Computed values

* SiO2/Si0.75Ge0.25(110) system with the in-plane lattice parameter fixed to that of Si, Si atom (bonded to 4 O at 1.59 to 1.63 Å; bonded to the added O; 4.3 Å into the amorphous SiO2 from the interface) at a Si dangling bond (backed by three O) with added OH (charge 0; 4.5 Å into the amorphous SiO2 from the interface) in a stack: r2SCAN ΔSCF on HSE06 geometries (remark: atoms' shifts narrowly missed their lab check; one small model of the interface; the frozen core made Si's shifts 12% too large in test molecules) Si 2p core-level shift relative to the same atom in the defect-free structure 0.26 eV
* SiO2-covered Si(001) (model #3), Si atom (bonded to 3 O at 1.63 to 1.65 Å and 1 Si at 2.53 Å; 1.3 Å from the defect's centre; 4.6 Å into the amorphous SiO2 from the interface) at an O vacancy (charge 0; 5.6 Å into the amorphous SiO2 from the interface) in a stack: HSE06 ΔSCF (remark: atoms' shifts narrowly missed their lab check; one small model of the interface; the frozen core made Si's shifts 12% too large in test molecules; includes this model's interface dipole) ΔEB(Si 2p) referenced to the mean EB inside the Si without the defect 3.57 eV